{"formula": "ordered In0.6Ga0.4As0.8P0.2", "sg": "Cm", "xc": "r²SCAN", "average nearest-neighbor distance around Ga (CN = 4) [Å]": 2.459, "average nearest-neighbor distance around In (CN = 4) [Å]": 2.615}
{"formula": "MgLa2SnO6", "sg": "R-3", "case": "uniaxial strain ∥ [0001]: +0.8%", "xc": "r²SCAN", "lattice parameter a [Å]": 5.698, "lattice constant c [Å]": 13.82, "ρ_calc [g/cm^3]": 6.625, "mean nearest-neighbour distance [Å]": 2.121, "shortest La–X distance (X in the first shell) [Å]": 2.381, "distance from La to its farthest first-shell neighbor [Å]": 2.381}
{"formula": "Rb4HIBr2", "sg": "P2/m", "xc": "r²SCAN", "ρ_calc [g/cm^3]": 3.136, "mean nearest-neighbour distance [Å]": 3.402, "lattice parameter a [Å]": 8.465, "lattice parameter b [Å]": 4.902, "lattice constant c [Å]": 8.514, "β angle of the conventional unit cell [degrees]": 109.3}
{"formula": "Heusler ScPd2In", "sg": "Fm-3m", "xc": "GGA-PBEsol", "remark": "without LO-TO splitting", "highest phonon wavenumber at q = 0 (without LO–TO splitting) [cm-1]": 214}
{"formula": "MgZn2O3", "sg": "P63mc", "xc": "r²SCAN", "lattice parameter a [Å]": 3.251, "lattice constant c [Å]": 15.48, "ρ_calc [g/cm^3]": 4.758, "mean nearest-neighbour distance [Å]": 1.971}
{"formula": "CsK2F3", "sg": "P-3m1", "xc": "GGA-PBEsol", "C33 [GPa]": 45.79, "C44 [GPa]": 19.50, "Poisson's ratio from the Hill-averaged bulk and shear moduli": 0.283, "longitudinal wave velocity of the polycrystalline aggregate [km/s]": 3.795, "S-wave velocity of the polycrystalline material [km/s]": 2.088, "Θ_D (elastic) [K]": 250.7}
{"formula": "ScMnCo4", "sg": "F-43m", "xc": "r²SCAN+rVV10", "mean atomic volume [Å^3/atom]": 12.8}
{"formula": "ordered In0.2Ga0.8P0.2Sb0.8", "sg": "R3m", "xc": "GGA-PBEsol", "DOS within ~0.2 eV of E_F [states/eV per atom]": 0.067}
{"formula": "Sc3C2", "sg": "P-3m1", "xc": "TM", "mean atomic volume [Å^3/atom]": 16.3}
{"formula": "Zn2Al", "sg": "Cmmm", "xc": "r²SCAN", "mean atomic volume [Å^3/atom]": 15.0}
{"formula": "Nb2Pd", "sg": "P4/nmm", "xc": "rev-vdW-DF2", "mean atomic volume [Å^3/atom]": 17.1}
{"formula": "WSTe", "sg": "R3m", "case": "-1.5% (0001) biaxial strain", "xc": "optB88-vdW", "calculated direct band gap [eV]": 1.432}